First-principles data

At the HSE06 level, amorphous InTaO_x with In/Ta = 5/1 (atomic ratio) (remark: a learned potential made the glass; not checked against measurements) shows a share of the highest filled state on In of 4 %, a share of the highest filled state on Ta of 0 % and a share of the highest filled state on O of 95 %.